DFT results

1. O-terminated RuO₂(100) / HfO₂ (001) (monoclinic, space group P21/c) / O-terminated RuO₂(100) capacitor with shorted electrodes, 8 cation planes thick, clamped to the polar phase's lattice, twofold axis a along the polar phase's long axis, rutile RuO2 strained to fit the film, single domain: RPBE on r2SCAN+rVV10 geometries (remark: not checked against measurements; an electrode reconstructed; an interface reacted; an energy is sensitive to spin; an electrode reconstructed in the reference capacitor) energy relative to the same capacitor with the film in the polar phase -45 meV per formula unit, interface-and-field contribution to the energy relative to the polar capacitor 0.31 J/m²
2. Si-O bond-breaking step in the wet etch of Si(CH₃)₂(OH)-OSi(OH)₃ (cluster model of an organosilicate low-k dielectric) by aqueous OH⁻ with N(CH₃)₄⁺, 1 M pre-complexed etchant, +3 explicit H2O, associative route: PBE0-D3(BJ)/SMD//B3LYP-D4 (remark: this method missed its lab check) Gibbs free energy of the reactant complex relative to the separated reactants at 25 °C -37.5 kJ mol⁻¹, Gibbs free energy of the first transition state (Si-O bond formation and H transfer) relative to the separated reactants at 25 °C 45.1 kJ mol⁻¹, Gibbs free energy change for forming the intermediate adduct from the separated reactants at 25 °C 33.3 kJ mol⁻¹, ΔG_TS2 relative to the free reactants (Si-O breaking, T = 25 °C) 54.5 kJ mol⁻¹, ΔG(separated reactants → product complex) at 25 °C -17.6 kJ mol⁻¹
3. a single Au adatom on Rh(100): r2SCAN+rVV10 (remark: this method missed its lab check on barriers; the program warned about an electronic state) minimum activation energy for surface diffusion by hopping 0.614 eV
4. anatase TiO2 with 4 Sb for Ti and 1 Ti vacancy in 16 formula units, lowest arrangement found, stress-free, space group P1, the ideal anatase cell's axes a ≤ b: PBEsol on r2SCAN+rVV10 geometries (remark: not checked against measurements) mean Born dynamical charge of titanium in the a direction 5.61 e, mean Ti BEC along b 5.78 e, mean titanium Born dynamical charge along c 5.27 e, mean Born dynamical charge of antimony in the a direction 5.95 e, mean Sb BEC along b 5.40 e, mean antimony Born dynamical charge along c 5.07 e